formula & symmetry & system & method & result \\
\hline
triclinic La$_4$ZnNi$_3$O$_{10}$ & P-1, #2 & - & PBEsol & net moment 0.14 μB per atom \\
Pd7AgCuSn3 & Imm2 & on the lattice of Ni7AgCuSn3 & HISS & computed band gap 0.00 eV \\
CrRu8 & I4/mmm & - & HSE06 & bulk modulus 345 GPa \\
monoclinic BaMnSb$_2$O$_8$ & C2/m, #12 & - & r2SCAN & volume 15.1 Å³ per atom \\
NbIr2 & Fd-3m & - & PET-OMat-S (machine-learned potential) & bulk modulus 271 GPa \\
orthorhombic W$_2$Co$_3$PtNi$_2$ & Pmm2, #25 & -1.5% uniaxial strain along [001] & PBEsol & volume 12.0 Å³ per atom \\
trigonal B$_4$P$_2$BiSb & P3m1, #156 & - & r2SCAN & density 5.888 g/cm³; mean distance to the nearest neighbour 2.068 Å; lattice constant a 3.495 Å; lattice constant c 11.62 Å; mean distance from the Bi site to its 4 nearest neighbours 2.267 Å \\
RbScGaF7 & Amm2 & -1.2% uniaxial strain along [001] & HSE06 & lattice constant a 3.992 Å; lattice constant b 6.392 Å; lattice constant c 10.63 Å; density 4.079 g/cm³; mean distance to the nearest neighbour 2.082 Å; shortest distance from Rb to its first shell of neighbours 2.808 Å \\
rhombohedral Mg$_3$Hg$_2$STe$_4$ & R3m, #160 & +3% uniaxial strain along [1-100], other dimensions held & HSE06 & mean distance to the nearest neighbour 2.747 Å; shortest distance from Te to its first shell of neighbours 2.789 Å; longest distance from Te to its first shell of neighbours 2.854 Å \\
C4H8N2O2Se & P-1 & - & HISS+SOC & computed smallest direct gap 3.856 eV \\
Zr4Ti4CuAg3 & Cm & +3% biaxial strain in the (010) plane, other dimensions held & r2SCAN & mean distance to the nearest neighbour 2.854 Å; shortest distance from Zr to its first shell of neighbours 2.972 Å; longest distance from Zr to its first shell of neighbours 3.195 Å \\
monoclinic Sn$_4$H$_8$N$_2$S$_2$ & C2/c, #15 & +2% biaxial strain in the (001) plane & DSH & computed smallest direct gap 3.877 eV \\